First-principles data

Ag diffusion along the [1$\bar{1}$00] symmetric tilt boundary with a (11$\bar{2}$1) boundary plane in hcp Ru was studied in RPBE (remark: the same calculation in r2SCAN missed its lab check), where its energy of substitutional Ag above the most favourable Ag configuration there equals 0.00 eV and its ΔE(Ag_Ru–V_Ru) vs. the lowest-energy Ag configuration there equals 1.39 eV.